Calculations on Al4Fe2Sc [I4/mmm, No. 139] with revTPSS yield a density of 4.36 g/cm³ and a states at Fermi level of 0.61 per eV per atom. Calculations on Ac2P4Zn3 [Pmn21, No. 31] (NSP calculation) with r²SCAN+rVV10 yield a density of 6.55 g/cm³ and a cohesive energy of 3.96 eV/atom. Calculations on Nb2O5Sr [P2/m, No. 10] with DFT (r2SCAN) yield a density of 5.53 g/cm³, an energy above competing phases of 19 meV/atom, a cohesive energy of 6.62 eV/atom and a states at Fermi level of 0.15 per eV per atom. Calculations on S4Sb3 [P-3m1, No. 164] with r²SCAN+rVV10 yield a density of 4.72 g/cm³, an energy above competing phases of 77 meV/atom, a cohesive energy of 3.18 eV/atom and a states at Fermi level of 0.02 per eV per atom. Calculations on OsSe5W [P-1, No. 2] (NSP calculation) with r²SCAN+rVV10 yield a density of 8.51 g/cm³ and a cohesive energy of 4.68 eV/atom. With r²SCAN+rVV10, we obtain for O5RuV [P2/c, No. 13] a density of 5.37 g/cm³ and a cohesive energy of 5.48 eV/atom. With DFT (r2SCAN), we obtain for monoclinic copper(II) niobate [P21/c, No. 14] a density of 5.58 g/cm³ and a cohesive energy of 6.17 eV/atom. Experiment gives CuNb2O6 (phase not stated) a density of 5.6 g/cm³. With DFT (r2SCAN), we obtain for ordered Mg0.25Zn0.75Se [Pmn21, No. 31] a density of 4.71 g/cm³, an energy above competing phases of 12 meV/atom and a cohesive energy of 3.02 eV/atom. With r²SCAN+rVV10, we obtain for germanous oxide [Pmn21, No. 31] (NSP calculation) a density of 4.80 g/cm³ and a cohesive energy of 4.67 eV/atom. Calculations on Mn2CuBe7Al2 [R-3m] with DFT (PBEsol) yield a density of 4.25 g/cm³, an energy above competing phases of -3 meV/atom and a states at Fermi level of 0.33 per eV per atom. Calculations on Si2CO6 [I41/amd] with r²SCAN+rVV10 yield a density of 2.26 g/cm³, an energy above competing phases of 20 meV/atom and a cohesive energy of 6.30 eV/atom. With r²SCAN+U, we obtain for AlNiO6Ta [P2/c, No. 13] a density of 6.60 g/cm³ and an energy above competing phases of 88 meV/atom. With DFT (r2SCAN), we obtain for InTaO [Cm] a density of 9.96 g/cm³, a cohesive energy of 5.82 eV/atom and a states at Fermi level of 0.32 per eV per atom. With DFT (r2SCAN), we obtain for Fe21Mg7NO39Zn2 [Cm, No. 8] a density of 4.69 g/cm³, an energy above competing phases of 63 meV/atom and a cohesive energy of 5.12 eV/atom. Calculations on As4Nb2Sr3 [Pnma, No. 62] with DFT (r2SCAN) yield a density of 4.99 g/cm³, an energy above competing phases of 137 meV/atom, a cohesive energy of 4.27 eV/atom and a states at Fermi level of 0.22 per eV per atom. Calculations on GeNiO6W [Pnc2, No. 30] with r²SCAN+U yield a density of 7.50 g/cm³ and an energy above competing phases of 69 meV/atom. Calculations on Rh3F4 [P-1] with DFT (r2SCAN) yield a density of 7.44 g/cm³, an energy above competing phases of 95 meV/atom, a cohesive energy of 4.12 eV/atom and a states at Fermi level of 0.35 per eV per atom. With r²SCAN+rVV10, we obtain for O7RuV2 [Pa-3, No. 205] a density of 3.38 g/cm³, an energy above competing phases of 65 meV/atom, a cohesive energy of 5.71 eV/atom and a states at Fermi level of 0.29 per eV per atom. With DFT (r2SCAN), we obtain for Mg2Ga2O5 [Pmma] a density of 4.97 g/cm³, an energy above competing phases of 33 meV/atom and a cohesive energy of 5.08 eV/atom. With DFT (r2SCAN), we obtain for B2NZr2 [R-3m, No. 166] a density of 6.58 g/cm³, a cohesive energy of 7.11 eV/atom and a states at Fermi level of 0.128 per eV per atom. With r²SCAN+U, we obtain for Cr2O6W [P321, No. 150] a density of 6.86 g/cm³ and an energy above competing phases of 43 meV/atom. As measured, Cr2O6W (P42/mnm) has a density of 6680 kg/m³. With r²SCAN+rVV10, we obtain for elemental sulfur [P3121, No. 152] a density of 2.15 g/cm³ and a cohesive energy of 3.03 eV/atom. Experimentally, S (Fddd) has a cohesive energy of 279 kJ/mol (atomisation enthalpy). Experimentally, S (phase not stated) has a density of 2 g/cm³ (293 K, roll sulfur). With r²SCAN+rVV10, we obtain for α-diboron trioxide [P3121, No. 152] a density of 2.60 g/cm³, an energy above competing phases of -1297 meV/atom and a cohesive energy of 6.81 eV/atom. When it is measured, the density is 2.56 g/cm³ (B2O3-I (hexagonal)) and the cohesive energy is 6.4718 eV per atom (hexagonal, 0 K). Calculations on Ca2GaSnN3 [P4/nmm] with DFT (r2SCAN) yield a density of 4.74 g/cm³, an energy above competing phases of 237 meV/atom and a cohesive energy of 4.06 eV/atom. With DFT (r2SCAN), we obtain for MnZr3N5 [P21/m] a density of 5.49 g/cm³, an energy above competing phases of 63 meV/atom and a cohesive energy of 6.39 eV/atom. Calculations on rutile hafnium(IV) oxide [P42/mnm, No. 136] with DFT (r2SCAN) yield a density of 9.27 g/cm³ and a cohesive energy of 7.78 eV/atom. In the lab, HfO2 (phase not stated) shows a density of 10 g/cm³ and a cohesive energy of 7.815 eV per atom (heats of formation). Calculations on RhSbSi [P21, No. 4] with r²SCAN+rVV10 yield a density of 7.23 g/cm³, an energy above competing phases of 118 meV/atom, a cohesive energy of 4.94 eV/atom and a states at Fermi level of 0.18 per eV per atom. With r²SCAN+rVV10, we obtain for As2Cu3 [C2/m, No. 12] a density of 7.12 g/cm³, an energy above competing phases of 14 meV/atom, a cohesive energy of 3.69 eV/atom and a states at Fermi level of 0.24 per eV per atom. With r²SCAN+rVV10, we obtain for silver bismuth ditelluride [Fd-3m, No. 227] (NSP calculation) a density of 8.18 g/cm³ and a cohesive energy of 2.87 eV/atom. In the lab, AgBiTe2 (room-temperature phase, hexagonal) shows a density of 8.3 g/cm³ (298 K, not thermodynamically stable, X-ray). With DFT (r2SCAN), we obtain for Cd4BeO5 [Cmc21] a density of 7.10 g/cm³, an energy above competing phases of 56 meV/atom, a cohesive energy of 3.77 eV/atom and a states at Fermi level of 0.00 per eV per atom. With DFT (r2SCAN), we obtain for AgGa2O6Zr [P21/c, No. 14] a density of 5.74 g/cm³, an energy above competing phases of 172 meV/atom and a cohesive energy of 5.17 eV/atom. Calculations on InOTi [Cmc21, No. 36] with DFT (r2SCAN) yield a density of 6.38 g/cm³, a cohesive energy of 5.13 eV/atom and a states at Fermi level of 0.22 per eV per atom.